DFT results

## gas-phase dissociative ionization e⁻ + BMe(NMe2)2 → B(NMe2)2⁺ + CH3 + 2 e⁻
r²SCAN-D4//ωB97X-D3(BJ) results
remark: not checked against measurements
thermodynamic threshold (T = 0 K): 9.00 eV

## SnCl4 adsorbed on bare Ru(0001), coverage 0.99 per nm², reacted: split into Sn (on Ru) and 4 × Cl (on Ru), 4 Sn-Cl bonds opened
r²SCAN+rVV10 results
nonlocal dispersion component of E_ads: -0.99 eV

## W(CH3)5* → W(CH3)4* + CH3* on W(110)
rev-vdW-DF2 results
remark: this method missed its lab check; no saddle, as the path falls straight to the products
ΔE_max of the proposed path vs. adsorbed reactant: 0.07 eV

## methylated amorphous SiO2 (a model of SiOCH), with 2.8 Si-CH3 and 1.4 OH per nm², (dimethylamino)dimethyl(3,3,3-trifluoropropyl)silane adsorbed, 1.45 nm² cell
HSE06-D3(BJ)//r²SCAN+rVV10 results
remark: not checked against measurements; one patch of a glass that a learned potential made; the slab may have a lower form
ΔE_ads for the molecularly adsorbed state (negative = stable): -0.96 eV

## Zn(acac)* → Zn* + acac* on the Ni(111) surface, acac: acetylacetonate
RPBE//rev-vdW-DF2 results
activation barrier relative to the adsorbed reactant: 1.48 eV

## monoclinic (P21/c) ZrO2 with La on 12.5% of the cation sites and compensating vacancies on 3.12% of the O sites, with the dopants clustered on neighbouring sites, fully relaxed Zr28La4O62 supercell
r²SCAN+rVV10 results
remark: a more distorted form of the stress-free monoclinic phase is lower
mass density: 5.840 g cm⁻³
effective polar-mode frequency: 284 1/cm

## amorphous InGaZnO4 of low density (5.53 g/cm³), O atom (bonded to 3 Ga; 2.75 Å from the defect) at an O vacancy (charge +2; the missing O was bonded to 2 Ga and 2 Zn; nearest metals Zn at 2.1 Å, Ga at 2.3 Å, Ga at 2.4 Å, Zn at 2.4 Å and Ga at 2.9 Å)
HSE06 on r²SCAN geometries results
remark: such values missed their lab check; a learned potential made the glass
¹⁷O quadrupole coupling C_Q (eQV_zz/h): 5.97 MHz

## amorphous phase of In-Ga-Zn-O with 1:1:2 cation stoichiometry, Zn atom (bonded to 3 O; to 4 O without the defect; 2.57 Å from the defect) at an O vacancy holding one H (charge -1; as H on metal; the missing O was bonded to 2 In and 2 Zn; nearest metals In at 1.7 Å, Zn at 1.9 Å, Zn at 2.0 Å, Zn at 2.6 Å and Zn at 3.3 Å)
DFT (r2SCAN) results
remark: not checked against measurements; a learned potential made the glass; it may ionize in a larger cell; metals trap two of the electrons, and in HSE06 such forms are almost never as stable as charge +1; includes a lasting rearrangement of the glass; without the cell's charged background, about 0.2 eV higher per unit of positive charge; with the core hole its sign may differ
ΔEB(Zn 1s, initial state) with respect to the pristine-film Zn average: 0.67 eV
ΔEB(Zn 1s, initial state) with respect to the same site in the defect-free cell: 1.00 eV

## gas-phase reaction Nb(SiMe3)Cl4 → NbCl4 + SiMe3
a collision-limit estimate on r²SCAN-D4//PBE0-D3(BJ) results
remark: not checked against measurements
log₁₀ of the upper-bound high-pressure-limit rate coefficient in s⁻¹ at 200 °C: 2.6
log₁₀ of the upper-bound high-pressure-limit rate coefficient in s⁻¹ at 300 °C: 5.4
log₁₀ of the upper-bound high-pressure-limit rate coefficient in s⁻¹ at 400 °C: 7.4

## monoclinic ordered Ga0.125Al0.875N (space group Cm), Ru interstitial defect (Ru_i), alloy with ordered site occupancies
G0W0@r²SCAN + r²SCAN relaxation energies results
remark: a lower state may be missing; less sure for a partly filled d or f shell; the host's gap may be too narrow; not converged with the cell's size; not checked against measurements
(1−/2−) CTL above the VBM: 5.13 eV

## the reaction SiIOC(CH3)(CHC(CH3)(O))* → acac* + SiI* on Co/Si-terminated CoSi(100), acac: acetylacetonate
harmonic transition-state theory on r²SCAN+rVV10//rev-vdW-DF2 results
remark: the same calculation in rev-vdW-DF2 missed its lab check on barriers; close to its periodic image, so may depend on the cell's size; the saddle has no imaginary mode on a rigid slab; the barrier may be too low, as DFT didn't follow the whole path; the slab's lower magnetic state isn't used
decadic logarithm of the forward rate coefficient in s⁻¹ at 200 °C: 2.0
decadic logarithm of the forward rate coefficient in s⁻¹ at 300 °C: 3.9
decadic logarithm of the forward rate coefficient in s⁻¹ at 400 °C: 5.3

## gas-phase reaction ReO3Me + H2O → ReO3(OH) + CH4
CCSD(T)//PBE0-D3(BJ) results
remark: not checked against measurements; the barrier from the reactants' complex may be much higher
one-step enthalpic barrier at 298 K, measured from the isolated reactants: 151.7 kJ/mol

## amorphous phase of In-Ga-Zn-O with 1:3:2 cation stoichiometry, O atom (bonded to 1 In, 1 Ga and 2 Zn; 3.04 Å from the defect) at an O vacancy holding one H (charge -1; as H on metal; the missing O was bonded to 1 Ga and 3 Zn; nearest metals Ga at 1.6 Å, Zn at 1.6 Å, Ga at 2.0 Å, Ga at 3.2 Å and Ga at 3.3 Å)
DFT (r2SCAN) results
remark: not checked against measurements; a learned potential made the glass; it may ionize in a larger cell; metals trap two of the electrons, and in HSE06 such forms are almost never as stable as charge +1; without the cell's charged background, about 0.2 eV higher per unit of positive charge; with the core hole its sign may differ
ΔEB(O 1s, initial state) with respect to the pristine-film O average: -0.14 eV
ΔEB(O 1s, initial state) with respect to the same site in the defect-free cell: 0.04 eV

## amorphous phase of In-Ga-Zn-O with 2:2:1 cation stoichiometry, O atom (bonded to 1 In and 2 Ga at 1.81 to 2.09 Å), undefected host, quenched structure no. 1
LAK on r²SCAN geometries results
remark: such values missed their lab check; a learned potential made the glass
¹⁷O quadrupole coupling C_Q (eQV_zz/h): 3.04 MHz

## aqueous-phase hydrolysis of the Si-O linkage by H3O⁺ in the Si(OH)2F-OSiH3 cluster representing SiO2, 2 additional explicit water molecules, 1 M etchant, associative pathway, not the lowest path found
ωB97M-V/C-PCM//B3LYP-D4 results
remark: this method missed its lab check; the vibrations don't confirm a saddle; probably too high, as the hydronium must stay beside the bond
overall free-energy barrier ΔG‡ (25 °C, largest climb from the reactants or any earlier minimum): 88.4 kJ/mol

## amorphous phase of In-Ga-Zn-O with 1:4:1 cation stoichiometry, O atom (bonded to 2 Ga and 2 Zn; 3.70 Å from the defect) at interstitial H (charge -1; as a hydroxyl; nearest metals Ga at 2.4 Å, Ga at 2.4 Å, Ga at 2.5 Å, In at 2.7 Å and In at 2.9 Å)
DFT (r2SCAN) results
remark: such values missed their lab check; a learned potential made the glass; metals trap two of the electrons, and in HSE06 such forms are almost never as stable as charge +1; includes a lasting rearrangement of the glass
¹⁷O quadrupole coupling C_Q (eQV_zz/h): -2.36 MHz
EFG asymmetry parameter η: 0.16

## a-Al2O3-coated a-SiO2, Si atom (bonded to 3 O at 1.64 to 1.72 Å and 1 Al at 2.58 Å; 1.3 Å from the defect's centre; 0.2 Å into the amorphous SiO2 from the interface) at an O vacancy (charge 0; 0.5 Å into the amorphous SiO2 from the interface) in a stack
r²SCAN ΔSCF on HSE06 geometries results
remark: atoms' shifts narrowly missed their lab check; one small model of the interface; the frozen core made Si's shifts 12% too large in test molecules
Si 2p BE shift vs. the same atom without the defect: -0.70 eV

## cyclo[CH(SiI)CHCHCHCH](ads) → cyclo[CH(Si)CHCHCHCH](ads) + I(ads) over Si-terminated NbSi2 (10-12)
rev-vdW-DF2 results
remark: not checked against measurements
reaction energy E_rxn, non-interacting separate adsorbates: -0.79 eV

## AA-stacked bilayer MoSe2 (parallel, AbA AbA), registry given bottom first, anions in caps
rev-vdW-DF2 results
remark: not checked against measurements; sensitive to the choice of valence shells
total energy referenced to the AbA BcB-stacked structure: 76.37 meV per unit cell
van der Waals gap (distance between facing atomic planes): 3.791 Å

## the reaction CH3* → CH2* + H* on Al/Ir-terminated IrAl(110)
optB88-vdW//rev-vdW-DF2 results
remark: not checked against measurements
reaction energy E_rxn, non-interacting separate adsorbates: 0.07 eV

## gaseous MoCp(CO)2(NO)
ωB97M-V//PBE0-D3(BJ) results
ground-state multiplicity: 1

## one Sb adatom on free-standing monolayer 1H-MoS2 with three vacant S columns around one ring, adsorbed state, 75-atom supercell of the sheet
r²SCAN+rVV10 results
E_HOMO vs. vacuum level on the side with the atom: -5.74 eV
absolute LUMO level on the vacuum scale, atom side: -5.37 eV

## hexagonal Os (space group P6_3/mmc), migration of the H interstitial
r²SCAN+rVV10 on rescaled r²SCAN geometries results
remark: the same calculation in r2SCAN missed its lab check on activation energies
classical energy barrier to three-dimensional migration (no ZPE): 0.74 eV
Em for 3D diffusion (incl. r2SCAN ZPE): 0.82 eV

## a-InZnO (In:Zn = 1:3), O atom (bonded to 4 Zn; 3.55 Å from the defect) at interstitial H (charge +1; as a hydroxyl; nearest metals Zn at 2.3 Å, Zn at 2.4 Å, Zn at 2.5 Å, Zn at 2.6 Å and Zn at 2.7 Å)
LAK on r²SCAN geometries results
remark: such values missed their lab check; a learned potential made the glass
¹⁷O quadrupole coupling C_Q (eQV_zz/h): 2.07 MHz

## bare Mo(110), C atom (bonded to 3 C, and to Mo of the surface) of intact adsorbed benzaldehyde, coverage 0.89 per nm²
r²SCAN ΔSCF on r²SCAN+rVV10 geometries results
remark: its lab check passed, but had no case like this
Fermi-referenced C 1s XPS binding energy calibrated to a single measured peak: 284.57 eV

## hydroxylated monoclinic ZrO2(-111) with 4.5 bridging OH/nm², reaction O-H* + O-Hf(NEtMe)3* → (O)2Hf(NEtMe)2* + HNEtMe (later ligand exchange; following O-H* + Hf(NEtMe)4 → O-Hf(NEtMe)3* + HNEtMe; the grafted Hf is bonded to two O of the surface), 1.33 nm² surface cell
r²SCAN+rVV10 results
qB(reacting Zr, TS): 2.65 e
qB(reacting O, TS): -1.30 e
qB(reacting H, TS): 0.56 e
qB(reacting Hf, TS): 2.51 e
qB(reacting N, TS): -1.24 e

## SiO2/Si0.5Ge0.5(001) interface with the Si0.5Ge0.5 strained to Si, Si dangling bond (backed by two Si and one Ge, a model of the Pb1 centre) near the interface, 1.0 Å into the Si0.5Ge0.5 from interface 1, total charge +1, reaction: Si-H → bare Si + H in a nearby bond
HISS + transition-state theory with a kT/h prefactor results
remark: one path at one site in one model; the same calculation in HSE06 missed its lab check
log10 of the ZPE-corrected reverse rate constant in s⁻¹ at 125 °C: 4.5
log10 of the ZPE-corrected reverse rate constant in s⁻¹ at 400 °C: 8.1

## an isolated pair of neutral Mn and Xe atoms, lowest electronic state found, relative to the separate atoms
scalar-relativistic LDA results
remark: not checked against measurements
interatomic potential at 0.3 Å: 8393.5 eV
interatomic potential at 0.35 Å: 5673.6 eV
interatomic potential at 0.4 Å: 3984.3 eV
interatomic potential at 0.45 Å: 2868.4 eV
interatomic potential at 0.5 Å: 2065.7 eV
interatomic potential at 0.6 Å: 1112.7 eV

## GaAs (F-43m) with Be on 1.56% of the Ga sites (3.4×10²⁰ cm⁻³), periodic array of neutral dopants, at the undoped r2SCAN lattice
DFT (r2SCAN) results
remark: not checked against measurements
SOC-induced change in E_VBM − EF (undoped host, rigid-band approximation, same hole concentration): 0.086 eV

## an O vacancy near the interface of amorphous Al2O3 on amorphous In3GaZn2O8, 0.6 Å into the amorphous In3GaZn2O8 from interface 2, at a site bonded to 1 Al + 1 Ga + 1 In
hybrid DFT (HSE06) results
remark: one site in one model
net spin polarization N↑ − N↓ in charge state +2: 0.00 μ_B
shortest Ga-In internuclear distance across the vacancy with the defect in charge state +2: 3.52 Å

## amorphous Ga-Zn oxide (Ga:Zn = 2:1), O atom (of a hydroxyl; neighbours Ga at 1.89 Å (which has 4 O), Ga at 1.89 Å (4 O); H at 1.048 Å; 1.05 Å from the defect) at interstitial H (charge +1; as a hydroxyl; nearest metals Ga at 2.2 Å, Ga at 2.3 Å, Ga at 2.6 Å, Ga at 2.8 Å and Ga at 3.4 Å)
DFT (r2SCAN) results
remark: such values missed their lab check; a learned potential made the glass
¹⁷O quadrupole coupling C_Q (eQV_zz/h): 6.38 MHz
EFG asymmetry parameter η: 0.21

## the second intermediate in the aqueous cleavage of the Hf-O bond of Hf(OH)3-OHf(OH)3 (a cluster model of HfO2) by NH2OH (by its O), 3 further explicit waters, etchant at 1 mol/L, a path on which the metal first binds the new group; at this point: with the bond whole and a new group other than water on the metal
B3LYP-D4/C-PCM results
interatomic distance r(Hf-O) for the bond to the departing group: 2.180 Å